Task: estimate the PBEsol+D3 result for Al5P2As3 (R3m) (on the lattice of Ga5P2As3).
Answer: computed direct gap E<sub>g</sub>,dir 2.148 eV

Q: What does HSE06@PBE give for LaTaO<sub>4</sub> (#13) (on the lattice of YTaO4)?
A: The computed direct gap E<sub>g</sub>,dir is 6.221 eV.